{"formula": "amorphous indium gallium zinc oxide with an atomic ratio of In:Ga:Zn = 1:4:1", "case": "O atom (neighbours Ga at 1.81 Å (which has 4 O), Zn at 1.99 Å (4 O), In at 2.26 Å (5 O); 2.53 Å from the defect) at an O vacancy holding two H (charge 0; as two H on metals; the missing O was bonded to 1 In, 1 Ga and 1 Zn; nearest metals Zn at 2.1 Å, Ga at 2.2 Å, In at 2.6 Å, Ga at 2.8 Å and Zn at 3.1 Å)", "xc": "LAK ΔSCF on r2SCAN geometries", "remark": "not checked against measurements; a learned potential made the glass", "core-level O 1s binding-energy shift (relative to its element's mean in the defect-free film) [eV]": -0.72}
{"formula": "InGaZnO4 in the amorphous phase", "case": "O atom (of a hydroxyl; neighbours Ga at 1.91 Å (which has 4 O), Ga at 2.12 Å (5 O); H at 0.967 Å; 0.97 Å from the defect) at interstitial H (charge -1; as a hydroxyl; nearest metals Ga at 2.6 Å, Ga at 2.7 Å, In at 2.9 Å, Ga at 3.0 Å and Ga at 3.4 Å)", "xc": "r2SCAN ΔSCF", "remark": "a learned potential made the glass; metals trap two of the electrons, and in HSE06 such forms are almost never as stable as charge +1; includes a lasting rearrangement of the glass; without the cell's charged background, about 0.2 eV higher per unit of positive charge", "core-level O 1s binding-energy shift (relative to its element's mean in the defect-free film) [eV]": 1.32}
{"formula": "α-cristobalite SiO2(101) with 4.9 Q³ silanols/nm²", "case": "O atom (in Cl2H2O2W; bonded to H and W; accepting an H bond from O; one of 2 alike) of the adsorbed product of the step O-WCl3(OH)* + H2O → O-WCl2(OH)2* + HCl (earlier: WCl5 binds at O-H and loses Cl as HCl, then H2O replaces the grafted group's Cl with OH, releasing HCl), coverage 0.61 × 10¹⁴ cm⁻²", "xc": "PBEsol ΔSCF on r2SCAN+rVV10 geometries", "remark": "not checked against measurements; the product may have lower forms", "core-level O 1s binding-energy shift (relative to O bonded to 2 H in gaseous H2O) [eV]": -2.03}
{"formula": "amorphous oxide of Ga and Zn in the atomic ratio 1:2", "case": "O atom (neighbours Zn at 1.97 Å (which has 4 O), Ga at 1.99 Å (4 O), Zn at 2.02 Å (4 O), Zn at 2.03 Å (4 O); 3.78 Å from the defect) at an O vacancy with one H 4.0 Å away (charge -1; as H on metal; the missing O was bonded to 1 Ga and 2 Zn; the metals nearest to the vacant site are Zn at 1.4 Å, Zn at 1.7 Å, Ga at 2.1 Å, Ga at 3.1 Å and Zn at 3.2 Å)", "xc": "r2SCAN ΔSCF", "remark": "not checked against measurements; a learned potential made the glass; metals trap two of the electrons, and in HSE06 such forms are almost never as stable as charge +1; without the cell's charged background, about 0.2 eV higher per unit of positive charge", "core-level O 1s binding-energy shift (relative to its element's mean in the defect-free film) [eV]": -0.06}